According to HSE06, as a correction to r2SCAN+rVV10, the (011) surface of CuAlSeS (space group I212121) (against: water) (remark: from the mean of two faces 0.5 eV apart) has a HSE06 ionisation potential (IP) of 6.17 eV and an EA (HSE06) of 3.51 eV.

According to HSE06, as a correction to r2SCAN+rVV10, the (010) facet of K2CuP (space group Cmcm, #63) (remark: about 0.3 eV more on a face of like energy) has a HSE06 ionisation potential (IP) of 3.07 eV and an EA (HSE06) of 1.19 eV.

According to HSE06, as a correction to r2SCAN+rVV10, the (110) facet of CaSiN2 (space group I-42d, #122) (remark: about 0.6 eV less on a face of like energy) has a HSE06 ionisation potential (IP) of 5.23 eV and an EA (HSE06) of -0.19 eV.

At the HSE06, as a correction to r2SCAN+rVV10 level, the (100) facet of CsRbS (space group Pnma, #62) shows a HSE06 ionisation potential (IP) of 2.97 eV and an EA (HSE06, most stable surface) of -0.31 eV.

At the HSE06, as a correction to r2SCAN+rVV10 level, the (001) facet of Pb2ThO4 (space group I4/mmm, #139) (against: GaAs) shows a HSE06 ionisation potential (IP) of 4.74 eV and an EA (HSE06) of 1.89 eV.

According to HSE06, as a correction to r2SCAN, the (112) facet of orthorhombic GdAlO3 (against: SiC) (remark: about 0.3 eV less on a face of like energy) has a HSE06 ionisation potential (IP) of 7.92 eV and an EA (HSE06) of 1.09 eV.

At the HSE06, as a correction to r2SCAN+rVV10 level, the (001) facet of Ca3Cd7(OH)10Cl10 (space group P2/m, #10) shows a HSE06 ionisation potential (IP) of 8.97 eV and an EA (HSE06, most stable surface) of 6.33 eV.

According to HSE06, as a correction to r2SCAN+rVV10, the (010) facet of YClF2 (space group Cmcm, #63) has a HSE06 ionisation potential (IP) of 9.21 eV and an EA (HSE06, most stable surface) of 2.56 eV.

According to HSE06, as a correction to r2SCAN+rVV10, the (100) surface of LiTiO(AsO4) (space group P21/c) (against: Si) has a HSE06 ionisation potential (IP) of 8.84 eV and an EA (HSE06) of 4.04 eV.

At the HSE06, as a correction to r2SCAN level, the (010) facet of Ac2S3 (space group Pnma, #62) (atoms: as cut) shows a HSE06 ionisation potential (IP) of 4.71 eV and an EA (HSE06) of 2.59 eV.

At the HSE06, as a correction to r2SCAN level, the (100) surface of SrHfGeO5 (space group C2/c) (against: GaN) shows a HSE06 ionisation potential (IP) of 7.50 eV and an EA (HSE06) of 2.03 eV.

According to HSE06, as a correction to r2SCAN+rVV10, the (100) facet of CdGeN2 (space group Pna21, #33) has a HSE06 ionisation potential (IP) of 6.40 eV and an EA (HSE06) of 4.09 eV.

According to HSE06, as a correction to r2SCAN+rVV10, the (001) facet of BiGaF8 (space group P-1, #2) has a HSE06 ionisation potential (IP) of 12.30 eV and an EA (HSE06, most stable surface) of 7.23 eV.

At the HSE06, as a correction to r2SCAN+rVV10 level, the (0001) surface of Mg7O6(OH)F (space group P-3m1) (against: CdTe) shows a HSE06 ionisation potential (IP) of 8.78 eV and an EA (HSE06) of 2.34 eV.

At the HSE06, as a correction to r2SCAN+rVV10 level, the (10-10) facet of CaSnF6 (space group P-31c, #163) (against: Si) (remark: about 0.8 eV less on a face of like energy) shows a HSE06 ionisation potential (IP) of 12.38 eV and an EA (HSE06) of 4.30 eV.

At the HSE06, as a correction to r2SCAN+rVV10 level, the (001) surface of NbVO5 (space group P4/n) shows a HSE06 ionisation potential (IP) of 9.83 eV and an EA (HSE06, most stable surface) of 6.52 eV.

At the HSE06, as a correction to r2SCAN+rVV10 level, the (112) facet of ordered CdTe0.5Se0.5 (space group P-4m2, #115) shows a HSE06 ionisation potential (IP) of 5.88 eV and an EA (HSE06, most stable surface) of 4.45 eV.

At the HSE06, as a correction to r2SCAN+rVV10 level, the (42-1) facet of monoclinic Gd2MoO6 shows a HSE06 ionisation potential (IP) of 7.01 eV and an EA (HSE06, most stable surface) of 3.61 eV.

According to HSE06, as a correction to r2SCAN+rVV10, the (001) facet of In3O2(OH)4F (space group P21/m, #11) has a HSE06 ionisation potential (IP) of 9.32 eV and an EA (HSE06, most stable surface) of 5.21 eV.

At the HSE06, with the vacuum from r2SCAN+rVV10 level, the (0001) facet of Ta2Mo2O11 (space group R-3m, #166) shows a HSE06 ionisation potential (IP) of 9.76 eV and an EA (HSE06) of 5.70 eV.

According to HSE06, as a correction to r2SCAN, the (131) facet of Na2LiYIn2S6 (space group C2/m, #12) (against: water) has a HSE06 ionisation potential (IP) of 6.07 eV and an EA (HSE06) of 2.99 eV.

According to HSE06, as a correction to r2SCAN+rVV10, the (100) surface of Ge2SiO6 (space group C2/m) (against: GaAs) has a HSE06 ionisation potential (IP) of 9.73 eV and an EA (HSE06) of 4.36 eV.

According to HSE06, as a correction to r2SCAN+rVV10, the (0001) facet of Sm6MoO12 (space group R-3, #148) (remark: 4f levels left out) has a HSE06 ionisation potential (IP) of 6.70 eV and an EA (HSE06) of 3.23 eV.

At the HSE06, as a correction to r2SCAN+rVV10 level, the (001) facet of NaBaBi(BO3)2 (space group P-1, #2) (against: Si) shows a HSE06 ionisation potential (IP) of 5.23 eV and an EA (HSE06) of 0.47 eV.